formula	symmetry	case	theory	remark	result	experiment
Eu6N3I2Cl	P-3m1	-	r2SCAN	-	mean atomic volume 23.5 Å3/atom	-
Li2CuF4	P2/c	-	r2SCAN	-	max. atomic moment 0.78 Bohr magnetons; magnetisation μ$_{0M}$ 0.00 T; energy gain of the FM state over the most stable alternative spin configuration -2 meV per magnetic atom	-
MnAl$_2$Te$_4$	Amm2	-	r2SCAN	-	theoretical density 4.58 g/cc; E$_{coh}$ per atom 3.32 eV per atom	-
La3Ru4Sn4	I-43m	-	r2SCAN	-	mean atomic volume 23.7 Å3/atom	-
O3-cobalt dioxide	-	-	r2SCAN+U	-	net magnetic moment μ 0.00 Bohr magnetons per atom	-
RbIrTcF6	F-43m	transition: Néel	r2SCAN fit to orders, Monte Carlo	-	Néel temperature from energy mapping 77 K	-
Li$_3$Co$_5$O$_{10}$	C2/m	-	r2SCAN	-	theoretical density 4.93 g/cc; formation energy ΔE$_{cp}$ relative to the most competing phases 28 meV atom⁻¹; E$_{coh}$ per atom 4.70 eV per atom; DOS at the Fermi level 0.20 per eV per atom	-
antimony	C2/c	-	PBE	-	theoretical density 6.58 g/cc; formation energy ΔE$_{cp}$ relative to the most competing phases 99 meV atom⁻¹; E$_{coh}$ per atom 2.60 eV per atom; DOS at the Fermi level 0.39 per eV per atom	Sb (A7, R-3m): density = 6.62 g/cm³; Sb (R-3m): cohesive energy = 60.8 kcal/mol (heat of atomization)
Ra$_3$(O$_2$)F$_4$	C2/m	-	r2SCAN+rVV10	-	formation energy -3.41 eV per atom	-
CoWN2	P63/mmc	-	r2SCAN	-	theoretical density 11.65 g/cc; formation energy ΔE$_{cp}$ relative to the most competing phases 0 meV atom⁻¹; E$_{coh}$ per atom 5.92 eV per atom; DOS at the Fermi level 0.02 per eV per atom	-
Li3SbO4	P2/c	-	PBE	-	formation energy -1.83 eV per atom	-
anti-ThCr2Si2-type La$_2$BiO$_2$	-	-	r2SCAN	-	bulk modulus 64 GPa	-
TlAlS$_2$	C2/c	-	r2SCAN	-	theoretical density 4.78 g/cc; formation energy ΔE$_{cp}$ relative to the most competing phases 28 meV atom⁻¹; E$_{coh}$ per atom 3.92 eV per atom	-
magnesium carbonate	Pnma	-	PBE	-	net magnetic moment μ 0.00 Bohr magnetons per atom	-
CuBeInS$_3$	Cc	-	r2SCAN	-	formation energy -0.80 eV per atom	-
thallium lead iodide	R$\bar{3}$	-	r2SCAN	-	net magnetic moment μ 0.00 Bohr magnetons per atom	-
LiHg	P6$_3$/mmc	-	r2SCAN	-	theoretical density 8.55 g/cc; formation energy ΔE$_{cp}$ relative to the most competing phases 136 meV atom⁻¹; E$_{coh}$ per atom 1.26 eV per atom; DOS at the Fermi level 0.39 per eV per atom	-
Mn$_3$Co$_3$Zn	R$\bar{3}$	-	r2SCAN	-	max. atomic moment 3.18 Bohr magnetons; magnetisation μ$_{0M}$ 1.86 T; magnitude of the spin polarization at the Fermi level 10 %; energy gain of the FM state over the most stable alternative spin configuration 137 meV per magnetic atom	-
I5 Pd1 Rb2	P4/mmm	-	r2SCAN	-	calculated bandgap 0.00 eV	-
NdIrSi	P2$_1$3	-	PBE	4f levels left out	calculated bandgap 0.00 eV	-
AcOBr	P4/nmm	-	HSE06	-	calculated bandgap 5.37 eV	-
U$_2$IrGe$_2$	C2/m	-	r2SCAN	-	theoretical density 12.78 g/cc; formation energy ΔE$_{cp}$ relative to the most competing phases 7 meV atom⁻¹; E$_{coh}$ per atom 5.76 eV per atom; DOS at the Fermi level 0.76 per eV per atom	-
cobalt trifluoride	I4/m	-	r2SCAN+U	-	theoretical density 3.73 g/cc	CoF3 (hexagonal, R-3c): density = 3.88 g/cm³
Ra$_6$Sb$_2$Se$_3$	C2/m	-	r2SCAN	-	formation energy -1.66 eV per atom	-